DFT results

Q: What does PET-OMAD-S (machine-learned potential) give for Y₆AsPSe₄ [No. 12]?
A: The energy of formation is -1.84 eV/atom.

Q: What does SevenNet-0+D3(BJ) (machine-learned potential) give for Hf3TiSe8 [P1]?
A: The energy of formation is -1.19 eV/atom.

Q: What does r²SCAN give for Zr₂TiSiO₈ [No. 44]?
A: The energy of formation is -3.33 eV/atom.

Q: What does PET-OMat-S (machine-learned potential) give for ordered Sc₀.₂₅In₀.₂₅Al₀.₂₅Ga₀.₂₅N [No. 8]?
A: The energy of formation is -0.65 eV/atom.

Task: estimate the GAM result for Li₂CdTi₆C₃ [No. 8].
Answer: energy of formation -0.08 eV/atom

Q: What does SevenNet-l3i5 (machine-learned potential) give for CuSnO3 [Pnma]?
A: The energy of formation is -1.04 eV/atom.

Q: What does HSE give for AuSnIn2 [Pm] (remark: doubtful: it relaxed to a cell whose proportions differ from the given one's by over 8%)?
A: The energy of formation is -0.07 eV/atom.

Task: estimate the SCAN result for LiPdP [No. 216].
Answer: energy of formation -0.54 eV/atom

Task: estimate the GGA-PBEsol result for Na₂LiCe₃S₆ [No. 12].
Answer: energy of formation -1.72 eV/atom

Q: What does optB86b-vdW give for Mn2CuSi [P4/mmm] (remark: doubtful: it includes the strain energy of another functional's geometry)?
A: The energy of formation is -0.10 eV/atom.

Task: estimate the AM05 result for AgCd₂GaTe₄ [No. 121].
Answer: energy of formation -0.33 eV/atom

Q: What does SCAN give for Ta₃W₅ [No. 65]?
A: The energy of formation is -0.10 eV/atom.

Task: estimate the SevenNet-l3i5+D3(BJ) (machine-learned potential) result for CdBe₃S₃Se [No. 25].
Answer: energy of formation -0.90 eV/atom

Q: What does GGA-PBEsol give for Rb3NaH4Po4 [Imm2]?
A: The energy of formation is -0.42 eV/atom.

Q: What does r²SCAN give for Ca₆Se₃TeS₂ [No. 12]?
A: The energy of formation is -2.28 eV/atom.

Task: estimate the GGA-PBEsol result for KH₂I [No. 59].
Answer: energy of formation -0.79 eV/atom